Calculated properties

Crystal; Symmetry; Functional; R2SCAN gap without the coupling [eV]
KSc(SO4)2; P-3m1; r²SCAN; 4.69